DFT results

| Formula | Space group | System | Theory | Remark | Result |
|---|---|---|---|---|---|
| HfNbO4 | P-4m2 | - | LDA | doubtful: the average over energy may be far from the value at the Fermi level itself, and can even change the other way | near-Fermi-level density of states (DOS, window half-width ≈ 0.2 eV) 0.655 states/eV per atom |
| MoReS<sub>4</sub> | P-6m2, No. 187 | at 6 GPa | optB88-vdW | - | near-Fermi-level density of states (DOS, window half-width ≈ 0.2 eV) 0.580 states/eV per atom |
| Pt<sub>3</sub>Ge<sub>2</sub> | Cmcm, No. 63 | +2.4% uniaxial strain along [010], other dimensions held | PBE | - | near-Fermi-level density of states (DOS, window half-width ≈ 0.2 eV) 0.400 states/eV per atom |
| ZrMoCN | P3m1 | +1.12% shear strain between [11-20] and [1-100] | PBE | - | near-Fermi-level density of states (DOS, window half-width ≈ 0.2 eV) 0.735 states/eV per atom; Fermi-surface average of v<sub>F</sub> 3.060 10⁵ m/s; strain energy 0.649 meV atom⁻¹; shear stress σ<sub>s</sub> 1.620 GPa |